We ran SevenNet-l3i5 (machine-learned potential) on MgCdF4 (Cmmm) (remark: without LO-TO splitting) and found that its top zone-centre optical mode is 472 cm^-1.

We ran DFT-PBEsol on ordered ZnSe$_{0.5}$Te$_{0.5}$ (P3m1) ((0001) biaxial strain, ε = +2%) and found that its energy relative to the unstrained structure is 6.249 meV/atom and its half-trace of the in-plane stress tensor (compression negative) is 2.157 GPa.

When Cu$_{5}$Ni$_{3}$ (Cm) ((001) biaxial strain, ε = +0.75%) is calculated with EAM (force field), the energy relative to the unstrained structure is 0.788 meV/atom and the half-trace of the in-plane stress tensor (compression negative) is 1.418 GPa.

When Mn4O3S3 (R32) (+3% biaxial strain in the (0001) plane) is calculated with DFT-PBE, the ε$_{⊥}$ (normal to the (0001) plane) is -2.219 %.

When KNCO (R3m) is calculated with DFT-PBEsol, the softest optical mode frequency at q = 0 (negative if unstable) is 115.9 cm^-1, the average high-frequency dielectric constant is 2.078, the mean long-wavelength refractive index is 1.442 and the n$_{e}$ − n$_{o}$ is 0.232.

When ordered Zr$_{0.25}$Ti$_{0.75}$Si (Pmmm) is calculated with DFT-PBEsol, the d$_{max}$ from Ti to its first coordination shell is 2.914 Å.

When Al$_{3}$In$_{3}$PAs$_{5}$ (Cm) is calculated with PET-MAD-S 1.6 (machine-learned potential), the enthalpy of formation is -0.49 eV atom⁻¹.

We ran EAM (force field) on PdCo (P-3m1) and found that its atomic volume is 13.2 Å³/atom.